DFT results

* chalcopyrite AlAgS₂: hybrid DFT (HSE06) calculated band gap 3.19 eV [expt.: band gap 3.13 eV (chalcopyrite)]
* MgBi₄O₉ (P2/c, #13): DFT (r2SCAN) energy of the self-trapped electron level below the conduction band edge 1.05 eV, energy gain on self-trapping of an excess electron 0.27 eV, energy level below the CBM of an electron self-trapped on Bi 1.05 eV
* Pd₂Sb (I4/mmm, #139): DFT (r2SCAN) formation energy from the elements -0.37 eV/atom
* Al₅NiY (P4/mmm, #123): DFT (r2SCAN) theoretical density 3.91 g cm⁻³, signed distance to the hull of all other phases (positive above) 42 meV per atom, crystal binding energy relative to isolated atoms 4.30 eV/atom, DOS at EF 0.29 per eV per atom
* Mo₁₂VIn₁₁O₄₈ (Cmmm, #65): hybrid DFT (HSE06) (remark: the magnetic order is undecided) largest atom-resolved magnetic moment 1.56 Bohr magnetons, net magnetization 0.19 T
* Ti5TaC3 (C2/m), (010) surface: DFT (r2SCAN) r2SCAN-calculated hydrogen adsorption energy ΔE_H -1.224 eV
* Ni3Ge4 (C2/m), (310) surface: RPBE RPBE adsorption energy of H 0.09 eV, RPBE adsorption energy of O 0.47 eV, RPBE adsorption energy difference E_ads(H) − E_ads(O) -0.38 eV
* TlTa2S4 (Imm2): r²SCAN+rVV10, for its lowest face specific surface energy 0.24 J/m², work function 3.62 eV
* PbBiSe2F (P4/nmm): r²SCAN+rVV10 V/N 24.7 A^3/atom
* Ga6SnTe10 (C2): r²SCAN+rVV10 V/N 31.7 A^3/atom
* CaAl2O4 (Fd-3m): r²SCAN+rVV10 net magnetization 0.00 μ_B/atom
* PbMgP₂ (I4̄2d, #122): r²SCAN+rVV10 formation energy from the elements -0.19 eV/atom
* NbGe(210) surface (P2₁3, #198): DFT (r2SCAN) E_surf 1.87 J/m²
* CaB4 (Pnma): DFT (r2SCAN) calculated band gap 0.00 eV
* Bi₂AuLa (P4/nmm, #129): DFT (r2SCAN) formation energy from the elements -0.72 eV/atom
* ordered Mg₀.₅Cd₀.₅Se₀.₅S₀.₅ (P3m1, #156): DFT (r2SCAN) V/N 25.7 A^3/atom
* Co₇Fe (Im3̄m, #229): r²SCAN+rVV10 formation energy from the elements -0.05 eV/atom
* BiAsS₃ (Pnma, #62): r²SCAN+rVV10 calculated band gap 0.89 eV
* Pt3Si4 (C2/m): DFT (r2SCAN) calculated band gap 0.00 eV
* CuSbSe (C2/m, #12): r²SCAN+rVV10 specific surface energy of the easiest face in its most favourable termination 0.19 J/m²
* Sn₇Fe₃ (Im3̄m, #229), spin-paired calculation: DFT (r2SCAN) theoretical density 8.60 g cm⁻³, crystal binding energy relative to isolated atoms 3.36 eV/atom, DOS at EF 0.893 per eV per atom
* AsTeSe₄ (C2/m, #12): optB86b-vdW net magnetization 0.00 μ_B/atom
* MnBaB₂O₅ (P2₁/c, #14): r²SCAN+U bulk modulus K 77 GPa
* BaSi2-type BaGe₂: hybrid DFT (HSE06) calculated minimum direct band gap 1.09 eV, calculated E_gap with SO coupling 0.98 eV, theoretical density 5.12 g cm⁻³, signed distance to the hull of all other phases (positive above) -53 meV per atom [expt.: band gap 1.0 eV (orthorhombic), density 5.14 g/cm³ (orthorhombic BaSi2 type)]